Computed values

We ran r2SCAN+D3(BJ) on LiAsSe2 [C2/m] (remark: doubtful: it includes the strain energy of another functional's geometry) and found that its energy relative to the Cc structure is 17.80 meV/atom. When rutile-type silicon(IV) oxide is calculated with DFT (PBEsol) (remark: doubtful), the energy relative to the Cc structure is 60.59 meV/atom. We ran LDA (VWN) on SnSSe [I2_12_12_1] (remark: doubtful: it includes the strain energy of another functional's geometry) and found that its energy relative to the Cc structure is 0.95 meV/atom.